Computed values

bare Ru(0001), reaction [C4H10O3P]H* + Hf(OtBu)4 → [C4H10O3P]Hf(OtBu)3* + tBuOH (Hf(OtBu)4 = tetrakis(tert-butoxo)hafnium) at a full inhibitor layer of butylphosphonic acid (bound by BuPO3H2 → PC4H10O3* + ½ H2; 5.7 per nm²), 1.57 nm² cell by rev-vdW-DF2//r²SCAN+rVV10 (remark: not checked against measurements; from a constrained structure, not a true saddle; its electronic state is in doubt; the reference layer relaxed to a lower form) -> ΔETS (vs. separated reactants) 4.76 eV, activation barrier relative to the adsorbed state 5.43 eV
amorphous Si3N4 with 4.3×10¹⁴ cm⁻² NH2 and 4.3×10¹⁴ cm⁻² NH, reaction RuO4 → RuO4* (in which the surface's Si-N bond parts) at a full inhibitor layer of 2,2,6,6-tetramethyl-3,5-heptanedione (enol) (bound by Hthd + NH2* → C11H19O2* + NH3; 1.7 per nm²), less one molecule per cell,, simulation cell cross-section 1.16 nm² by optB88-vdW//r²SCAN+rVV10 (remark: not checked against measurements; from a constrained structure, not a true saddle; its edge-sharing tetrahedra may be unusually reactive; one patch of a glass that a learned potential made; the reference layer relaxed to a lower form; the slab has a lower form) -> ΔETS (vs. separated reactants) 3.50 eV, activation barrier relative to the adsorbed state 4.40 eV, transition-state energy difference between the inhibited and uninhibited surfaces (inhibited − uninhibited, each at its best site) 3.32 eV
clean (110) facet of W, reaction Mo(CO)6 → Mo(CO)5* + CO* at a full inhibitor layer of trichloro(propyl)silane (bound by Si(nPr)Cl3 → SiC3H7* + 3 Cl*; 1.3 per nm²), simulation cell cross-section 1.48 nm² by r²SCAN+rVV10 (remark: not checked against measurements; an unconfirmed saddle; the inhibitors move aside, over an unknown barrier) -> ΔETS (vs. separated reactants) -3.11 eV, activation barrier relative to the adsorbed state 0.40 eV, transition-state energy difference between the inhibited and uninhibited surfaces (inhibited − uninhibited, each at its best site) 2.49 eV
amorphous HfO2 with 6.7 OH per nm², reaction [C2F3O2]* + HfCl4 → Cl* + [C2F3O2]HfCl3* at a full inhibitor layer of CF3COOH (bound by CF3COOH + OH* → C2O2F3* + H2O; 4.2 per nm²), less one molecule per cell,, 1.19 nm² cell by ωB97M-V//r²SCAN+rVV10 (remark: not checked against measurements; an unconfirmed saddle; one patch of a glass that a learned potential made) -> ΔETS (vs. separated reactants) -0.28 eV, activation barrier relative to the adsorbed state 0.60 eV
amorphous TiO2 with 4.1 OH per 100 Å² of surface, reaction [C4H10O3P]H* + HfCl4 → [C4H10O3P]HfCl3* + HCl at a full inhibitor layer of butylphosphonic acid (bound by BuPO3H2 + OH* → PC4H10O3* + H2O; 3.4 per nm²), less one molecule per cell,, simulation cell cross-section 1.46 nm² by ωB97M-V//r²SCAN+rVV10 (remark: not checked against measurements; an unconfirmed saddle; one patch of a glass that a learned potential made; the reference layer relaxed to a lower form) -> ΔETS (vs. separated reactants) -0.72 eV, activation barrier relative to the adsorbed state 0.74 eV
amorphous SiO2 with 4.1 OH per 100 Å² of surface, reaction [C4H10O2Si]H* + Hf(NMe2)4 → [C4H10O2Si]Hf(NMe2)3* + HNMe2 (Hf(NMe2)4 = tetrakis(dimethylamido)hafnium) at a full inhibitor layer of butyltrihydroxysilane (bound by Si(nBu)(OH)3 + H* → SiC4H11O2* + H2O; 2.8 per nm²), less one molecule per cell,, simulation cell cross-section 1.45 nm² by r²SCAN+rVV10 (remark: not checked against measurements; from a constrained structure, not a true saddle; one patch of a glass that a learned potential made; the slab has a lower form) -> ΔETS (vs. separated reactants) -1.12 eV, activation barrier relative to the adsorbed state 0.01 eV
amorphous Al2O3 with 7.2 OH per nm², reaction Mo(CO)6 → Mo(CO)5* + CO at a full inhibitor layer of 1-octanethiol (bound by OctSH + OH* → C8H17S* + H2O; 4.5 per nm²), 1.11 nm² cell by ωB97M-V//r²SCAN+rVV10 (remark: not checked against measurements; from a constrained structure, not a true saddle; one patch of a glass that a learned potential made; the slab has a lower form) -> ΔETS (vs. separated reactants) 4.09 eV, activation barrier relative to the adsorbed state 4.61 eV
bare Cu(111), reaction RuCp2 → C10H9Ru* + H* (by C-H scission; RuCp2 = bis(cyclopentadienyl)ruthenium) at a full inhibitor layer of acetylacetone (enol) (bound by Hacac → C5H7O2* + ½ H2; 2.7 per nm²), less one molecule per cell,, 1.48 nm² cell by optB88-vdW//r²SCAN+rVV10 (remark: not checked against measurements; the inhibitors move aside, over an unknown barrier) -> ΔETS (vs. separated reactants) 0.47 eV, activation barrier relative to the adsorbed state 1.59 eV, transition-state energy difference between the inhibited and uninhibited surfaces (inhibited − uninhibited, each at its best site) 0.07 eV, ΔE, separated reactants → adsorbed products -0.40 eV